First-principles data

When a C atom (bonded to O and 2 C, and to Mo of the surface; C-O 1.41 Å, C-C 1.47 to 1.51 Å, C-surface Mo 2.22 Å) of intact adsorbed hexafluoroacetylacetone (enol) on adsorbate-free Mo(110) (areal coverage of 0.89 per square nanometer) is calculated with RPBE ΔSCF on r2SCAN+rVV10 geometries (remark: not checked against measurements), the core-level C 1s binding-energy shift (relative to C bonded to O and 2 C in gaseous Hhfac, 1.23, 1.43 and 1.54 Å from its heavy neighbours, after adding the adsorbate-free surface's work function) is -4.23 eV.

We ran PBEsol ΔSCF on r2SCAN+rVV10 geometries on a C atom (in a molecule with no bond to the surface; bonded to 3 H and C; 3.5 Å above the adsorbate-free surface's top heavy atom; one of 2 alike) of intact adsorbed (3-aminopropyl)triethoxysilane on amorphous SiO2 with a surface Si-CH3 density of 4.1 nm⁻² (areal coverage of 0.69 per square nanometer) (remark: not checked against measurements; one small patch, and a learned potential made the glass) and found that its core-level C 1s binding-energy shift (relative to C bonded to 3 H and C in gaseous APTES) is -0.13 eV.

We ran PBEsol ΔSCF on r2SCAN+rVV10 geometries on a C atom (in C3H7AlO; bonded to 3 H and C; one of 2 alike) of the adsorbed product of the step O-H* + O-AlMe(OiPr)* → (O)2Al(OiPr)* + CH4 (earlier: AlMe2(OiPr) monomer binds at O-H and loses Me as CH4) on (0001)-oriented α-Al2O3 with its surface hydroxylated to 15.3 bridging OH per nm² (areal coverage of 0.73 per square nanometer) (remark: not checked against measurements; the product may have lower forms) and found that its C 1s CLS (zero at C attached to 3 H and C in gas-phase Me2AlOiPr) is -1.14 eV.

We ran PBEsol ΔSCF on r2SCAN+rVV10 geometries on a C atom (bonded to 3 C and Ru; one of 2 alike) of intact adsorbed tricarbonyl(2,3-dimethylbutadiene)ruthenium on bare (110) face of RuAl (areal coverage of 1.00 per square nanometer) (remark: not checked against measurements; at best metastable, as a reacted form is lower; a charge-transfer final state, so the main line may lie higher) and found that its core-level C 1s binding-energy shift (relative to C bonded to 3 C and Ru in gaseous Ru(dmbd)(CO)3, after adding the adsorbate-free surface's work function) is -1.58 eV.

We ran PBEsol ΔSCF on r2SCAN+rVV10 geometries on a C atom (in C4H10Al; bonded to 2 H, C and Al; C-C 1.53 Å, C-Al 1.98 Å) of reacted AlEt3 (split into C4H10Al (on Co) and C2H5 (on Co)) on adsorbate-free Co(0001) (areal coverage of 1.19 per square nanometer) (remark: not checked against measurements; other products may be lower; the hole is probably overscreened in this small cell) and found that its core-level C 1s binding-energy shift (relative to C bonded to 2 H, C and Al in gaseous AlEt3, after adding the adsorbate-free surface's work function) is -0.77 eV.

When the B_Si–C_i complex in Si (silicon) (charge -1, atom: C with 1 B at 1.48 Å and 2 Si at 1.83 Å, part of the defect) is calculated with PBEsol ΔSCF on r2SCAN geometries (remark: such values missed their lab check; one k-point can split like atoms by about 0.3 eV), the C 1s BE shift referenced to the carbon-on-silicon defect with charge 0 is -2.51 eV.

We ran RPBE ΔSCF on r2SCAN+rVV10 geometries on a C atom (bonded to 3 H and C; 3.6 Å above the adsorbate-free surface's top heavy atom) of intact adsorbed AlEt3 on clean NiSi(010) (Pnma setting, b the shortest axis) (areal coverage of 0.89 per square nanometer) (remark: not checked against measurements; the thin slab distorts; the surface is metastable, as it has a lower form; at best metastable, as a reacted form is lower) and found that its core-level C 1s binding-energy shift (relative to C bonded to 3 H and C in gaseous AlEt3, after adding the adsorbate-free surface's work function) is -1.52 eV.

We ran RPBE ΔSCF on r2SCAN+rVV10 geometries on a C atom (in C2H5; bonded to 2 H and C, and to Ir of the surface; one of 2 alike) of the adsorbed product of the step ZnEt* → Zn* + Et* (earlier: ZnEt2 dissociates at its bond to Et) on adsorbate-free Ir(111) (areal coverage of 0.98 per square nanometer) (remark: not checked against measurements; the product may have lower forms) and found that its C 1s core-electron binding energy shift (ΔCEBE) from C bonded to 3 H and C in an isolated ZnEt2 molecule, with the adsorbate-free slab's work function added is -1.93 eV.

When a C atom (in CHO2; bonded to H and 2 O) of reacted HCOOH (split into CHO2 (on Ta) and H (on N)) on clean, distorted cubic TaN(100) surface (areal coverage of 0.65 per square nanometer) is calculated with PBEsol ΔSCF on r2SCAN+rVV10 geometries (remark: not checked against measurements; the thin slab distorts; the surface is metastable, as it has a lower form; the slab is probably too thin, so it may be 0.4 eV off; other products may be lower), the work-function-corrected C 1s binding-energy shift (φ of the adsorbate-free surface added) relative to C coordinated by H and 2 O in the free HCOOH molecule is -4.66 eV.

We ran PBEsol ΔSCF on r2SCAN+rVV10 geometries on a C atom (in C12H15HfO; bonded to H, 2 C and Hf; one of 8 alike) of the adsorbed product of the step O-Hf(MeCp)2(OMe)* + H2O → O-Hf(MeCp)2(OH)* + MeOH (earlier: Hf(MeCp)2Me(OMe) binds at O-H and loses Me as CH4) on HfO2(-111) (monoclinic, hydroxylated, 2.3 terminal OH nm⁻² + 2.3 bridging OH nm⁻²) (areal coverage of 0.76 per square nanometer) (remark: not checked against measurements; the product may have lower forms) and found that its core-level C 1s binding-energy shift (relative to C bonded to H, 2 C and Hf in gaseous Hf(MeCp)2Me(OMe), 1.42, 1.42 and 2.50 Å from its heavy neighbours) is -0.11 eV.

When a C atom (bonded to 3 F and C; C-F 1.33 to 1.39 Å, C-C 1.50 Å) of intact adsorbed hexafluoroacetylacetone (enol) on adsorbate-free W(110) (areal coverage of 0.88 per square nanometer) is calculated with PBEsol ΔSCF on r2SCAN+rVV10 geometries (remark: not checked against measurements), the core-level C 1s binding-energy shift (relative to C bonded to 3 F and C in gaseous Hhfac, 1.34, 1.34, 1.34 and 1.52 Å from its heavy neighbours, after adding the adsorbate-free surface's work function) is -2.49 eV.

We ran r2SCAN ΔSCF on r2SCAN+rVV10 geometries on a C atom (in C2H5S; bonded to 2 H, C and S) of reacted EtSH (split into C2H5S (on Al) and H (on N)) on bare (10-10) face of AlN (areal coverage of 1.08 per square nanometer) (remark: not checked against measurements; other products may be lower) and found that its core-level C 1s binding-energy shift (relative to C bonded to 2 H, C and S in gaseous EtSH) is -1.69 eV, its initial-state part of the C 1s shift (relative to C bonded to 2 H, C and S in gaseous EtSH) is -0.17 eV and its final-state (screening) part of the C 1s shift (relative to C bonded to 2 H, C and S in gaseous EtSH) is -1.52 eV.

We ran HSE06 ΔSCF on r2SCAN+rVV10 geometries on a C atom (in CH3; bonded to 3 H, and to N of the surface) of reacted CH2 (turned into CH3 (with H from the slab, on N)) on β-Si3N4 (0001) facet functionalized with NH2 at 6.0/nm² and NH at 6.0/nm² (areal coverage of 0.67 per square nanometer) (remark: not checked against measurements; other products may be lower) and found that its C 1s XPS peak shift in binding energy, referenced to C with 4 bonded H neighbours in CH4 vapour is -0.98 eV.

We ran HSE06 ΔSCF on r2SCAN geometries on the N_C–N_C complex in C (carbon) (No. 227) (charge 0, atom: C with 1 N at 1.45 Å and 3 C at 1.52 to 1.55 Å, 1.4 Å from the defect) (remark: such values missed their lab check) and found that its C 1s core-level binding energy shift from the defect-free crystal is 0.74 eV.

We ran PBEsol ΔSCF on r2SCAN+rVV10 geometries on a C atom (bonded to H, 2 C and Zr; one of 5 alike) of intact adsorbed ZrCp(NMe2)3 on CoSi2(111) without adsorbates, its outer trilayer consisting of one Co plane between two Si planes (areal coverage of 0.91 per square nanometer) (remark: not checked against measurements; the hole is probably overscreened in this small cell; a charge-transfer final state, so the main line may lie higher) and found that its core-level C 1s binding-energy shift (relative to C bonded to H, 2 C and Zr in gaseous ZrCp(NMe2)3, after adding the adsorbate-free surface's work function) is 0.42 eV.

When a C atom (bonded to 1 H at 1.08 Å and 3 Si at 1.86 to 1.88 Å; bonded to the added H; 3.9 Å into the 4H-SiC from the interface at the Si face (0001) of 4H-SiC) (the lower in binding energy of 2 such) at a Si vacancy with added 4 H (charge 0; 3.2 Å into the 4H-SiC from the interface at the Si face (0001) of 4H-SiC) in a stack of SiO2 on the {0001} faces of 4H-SiC is calculated with HSE06 ΔSCF (remark: atoms' shifts narrowly missed their lab check; one small model of the interface), the C 1s core-level shift (CLS) referenced to the same atom in the defect-free cell is 0.02 eV.

We ran PBEsol ΔSCF on r2SCAN+rVV10 geometries on a C atom (in C2H5; bonded to 3 H and C; one of 2 alike) of the adsorbed product of the step ZnEt* → Zn* + Et* (earlier: ZnEt2 dissociates at its bond to Et) on adsorbate-free Ru(0001) (areal coverage of 0.99 per square nanometer) (remark: not checked against measurements; the product may have lower forms) and found that its C 1s core-electron binding energy shift (ΔCEBE) from C bonded to 3 H and C in an isolated ZnEt2 molecule, with the adsorbate-free slab's work function added is -0.63 eV.

We ran PBEsol ΔSCF on r2SCAN+rVV10 geometries on a C atom (bonded to 3 H and O) of intact adsorbed MeOH on bare GaAs(110) (coverage 0.74 per nm²) (remark: not checked against measurements; less sure, as electrons probably drifted into a level that the hole pulls down) and found that its C 1s BE shift referenced to C with 3 H and one O as bonded neighbours in methanol vapour is -0.67 eV.

When a C atom (in C5HF6O2, which has no bond to the surface; bonded to H and 2 C) of reacted hexafluoroacetylacetone (enol) (split into C5HF6O2 (with no bond to the surface) and H (on N)) on amorphous Si2N2O with 1.7 NH2, 3.4 OH and 3.4 NH per nm² (areal coverage of 0.85 per square nanometer) is calculated with r2SCAN ΔSCF on r2SCAN+rVV10 geometries (remark: not checked against measurements; one small patch, and a learned potential made the glass; the surface is metastable, as it has a lower form; other products may be lower), the shift in carbon 1s binding energy from that of carbon bonded to hydrogen and 2 carbon atoms in hexafluoroacetylacetone vapour is -2.80 eV, the initial-state part of the C 1s shift (relative to C bonded to H and 2 C in gaseous Hhfac) is -1.74 eV and the final-state (screening) part of the C 1s shift (relative to C bonded to H and 2 C in gaseous Hhfac) is -1.06 eV.

We ran HSE06 ΔSCF on r2SCAN+rVV10 geometries on a C atom (bonded to 2 H, C and S) of intact adsorbed EtSH on bare (100)-oriented germanium surface with asymmetric dimers in a primitive (2×2) pattern (areal coverage of 0.78 per square nanometer) (remark: not checked against measurements; less sure, as electrons probably drifted into a level that the hole pulls down) and found that its core-level C 1s binding-energy shift (relative to C bonded to 2 H, C and S in gaseous EtSH) is -0.97 eV.

When a C atom (bonded to H and 2 C) of intact adsorbed acetylacetone (enol) on bare (-111) surface of monoclinic ZrO2 (areal coverage of 0.75 per square nanometer) is calculated with r2SCAN ΔSCF on r2SCAN+rVV10 geometries (remark: not checked against measurements; at best metastable, as a reacted form is lower), the C 1s CLS vs. gaseous acetylacetone (C site bonded to H and 2 C) is -1.49 eV, the initial-state part of the C 1s shift (relative to C bonded to H and 2 C in gaseous Hacac) is -0.03 eV and the final-state (screening) part of the C 1s shift (relative to C bonded to H and 2 C in gaseous Hacac) is -1.46 eV.